{"compound": "amorphous ternary oxide containing indium and zinc in a mole ratio of 1 to 1", "system": "O atom (bonded to 1 In and 3 Zn at 1.95 to 2.17 Å), melt-quench model no. 3, without defects", "method": "LAK on r²SCAN geometries", "remark": "such values missed their lab check; a learned potential made the glass", "C_Q(¹⁷O) [MHz]": -2.94}
{"compound": "amorphous In-Zn oxide (In:Zn = 5:1)", "system": "O atom (bonded to 3 In; to 4 In without the defect; 3.20 Å from the defect) at interstitial H (charge -1; as H on metal; nearest metals In at 1.9 Å, In at 2.0 Å, In at 2.7 Å, In at 2.9 Å and In at 3.4 Å)", "method": "HSE06 on r²SCAN geometries", "remark": "such values missed their lab check; a learned potential made the glass; usually not the lowest form at this charge; includes a lasting rearrangement of the glass", "C_Q(¹⁷O) [MHz]": 4.04}
{"compound": "low-density non-crystalline InGaZnO4 (mass density 5.24 g/cm³)", "system": "O atom (bonded to 1 In, 1 Ga and 1 Zn; 2.66 Å from the defect) at an O vacancy holding one H (charge -1; as H on metal; the missing O was bonded to 2 Ga and 2 Zn; nearest metals Ga at 1.8 Å, Zn at 2.5 Å, Ga at 2.9 Å, In at 3.3 Å and Zn at 3.5 Å)", "method": "DFT (r2SCAN)", "remark": "such values missed their lab check; a learned potential made the glass; it may ionize in a larger cell; metals trap two of the electrons, and in HSE06 such forms are almost never as stable as charge +1; includes a lasting rearrangement of the glass", "C_Q(¹⁷O) [MHz]": 5.29, "asymmetry parameter η of the electric field gradient tensor": 0.37}
{"compound": "amorphous 5:1:3 indium-gallium-zinc oxide", "system": "O atom (bonded to 2 In, 1 Ga and 1 Zn; 3.65 Å from the defect) at an O vacancy (charge 0; the missing O was bonded to 2 In, 1 Ga and 1 Zn; nearest metals In at 1.6 Å, In at 2.0 Å, Zn at 2.5 Å, Ga at 2.8 Å and Zn at 3.6 Å)", "method": "DFT (r2SCAN)", "remark": "such values missed their lab check; a learned potential made the glass", "C_Q(¹⁷O) [MHz]": 3.14, "asymmetry parameter η of the electric field gradient tensor": 0.25}
{"compound": "amorphous ternary oxide containing gallium and zinc in a mole ratio of 5 to 1", "system": "O atom (bonded to 4 Ga; 3.63 Å from the defect) at interstitial H (charge -1; as H on metal; nearest metals Ga at 1.6 Å, Ga at 2.5 Å, Ga at 2.8 Å, Ga at 3.0 Å and Ga at 3.3 Å)", "method": "LAK on r²SCAN geometries", "remark": "such values missed their lab check; a learned potential made the glass; usually not the lowest form at this charge", "C_Q(¹⁷O) [MHz]": 2.09}
{"compound": "amorphous ternary oxide containing indium and zinc in a mole ratio of 1 to 5", "system": "O atom (bonded to 4 Zn at 1.91 to 2.34 Å), melt-quench model no. 2, without defects", "method": "DFT (r2SCAN)", "remark": "such values missed their lab check; a learned potential made the glass", "C_Q(¹⁷O) [MHz]": 2.89, "asymmetry parameter η of the electric field gradient tensor": 0.58}
{"compound": "amorphous 1:3:2 indium-gallium-zinc oxide", "system": "O atom (bonded to 1 In, 2 Ga and 1 Zn; 2.45 Å from the defect) at an O vacancy holding one H (charge +1; as H on metal; the missing O was bonded to 3 Ga and 1 Zn; nearest metals Ga at 1.8 Å, Ga at 2.2 Å, Ga at 2.3 Å, Zn at 2.3 Å and Ga at 2.9 Å)", "method": "LAK on r²SCAN geometries", "remark": "such values missed their lab check; a learned potential made the glass", "C_Q(¹⁷O) [MHz]": 1.80}
{"compound": "amorphous ternary oxide containing gallium and zinc in a mole ratio of 1 to 2", "system": "O atom (bonded to 1 Ga and 3 Zn; 3.26 Å from the defect) at an O vacancy holding one H (charge +1; as H on metal; the missing O was bonded to 2 Ga and 2 Zn; nearest metals Ga at 1.7 Å, Zn at 2.5 Å, Zn at 2.7 Å, Zn at 3.4 Å and Ga at 3.6 Å)", "method": "HSE06 on r²SCAN geometries", "remark": "such values missed their lab check; a learned potential made the glass; includes a lasting rearrangement of the glass", "C_Q(¹⁷O) [MHz]": 3.01}